Calculated properties

crystal; case; theory; remark; result
gas-phase reaction Si(CH3)3(OCH3) + Si(OH)(NH2)3 → Si(CH3)3(OSi(NH2)3) + CH3OH; "second reactant: a molecular model of a silanol on nitride; surface modeled: silicon nitride"; PBE0-D3(BJ)//ωB97X-D3(BJ); not checked against measurements; Δ_rH(298 K) -20.4 kJ/mol
amorphous InGaZnO4 (cooled at 270 K/ps); "In atom (bonded to 5 O; to 6 O without the defect; 2.32 Å from the defect) at an O vacancy (charge 0; the missing O was bonded to 1 In and 2 Ga; nearest metals Ga at 1.4 Å, Ga at 1.5 Å, In at 2.3 Å, In at 3.3 Å and In at 3.7 Å)"; r²SCAN; "such values missed their lab check, which had only other elements; a learned potential made the glass; includes a lasting rearrangement of the glass; the sign means little, as η is near 1"; "¹¹⁵In C_Q 129 MHz; EFG tensor asymmetry 0.97"
O-deficient, Gd-doped monoclinic ZrO2 (P21/c), 6.25% of cation sites holding Gd and 1.56% of O sites empty for charge neutrality; Zr30Gd2O63 SQS supercell, one configuration, matched to the polar phase's (111) plane at +3% biaxial strain, own lowest-energy orientation; GGA-PBEsol; not checked against measurements; "ε_r^S (static, mean) 22.0; zero-frequency out-of-plane permittivity, strain-clamped, with long axis roughly 55° and twofold axis roughly 55° from the film normal and the normal in the obtuse monoclinic angle 21.9; mean optical dielectric constant 5.35; minimum principal value of the static relative permittivity tensor at fixed strain 18.2; intermediate principal low-frequency dielectric constant at constant strain, ionic plus electronic 23.2; ε_max^S (static, largest principal value) 24.6"
solid Al2(C5H12N2)(Me)4; molecular solid, P2/c, 2 f.u. per primitive cell; r2SCAN+rVV10//rev-vdW-DF2; "the same calculation in rev-vdW-DF2 missed its lab check on differences between like compounds; melting and decomposition are ignored"; "log₁₀(P_sat/Pa) at 25 °C -2.5; log₁₀(P_sat/Pa) at 50 °C -1.1; log₁₀(P_sat/Pa) at 100 °C 1.2; log₁₀(P_sat/Pa) at 150 °C 3.0; sublimation temperature T_sub at a vapour pressure of 1 mmHg 398 K"